1. monoclinic iridium platinum nickel silicide (IrPtNi6Si8) (space group Pm, monoclinic), under biaxial strain of -2.4% in the (001) plane: GGA-PBEsol D(E) averaged from about 0.4 eV below to about 0.4 eV above EF 0.292 states/eV per atom, strain energy 14.94 meV atom⁻¹, ⟨σ∥⟩ (tension positive) -8.004 GPa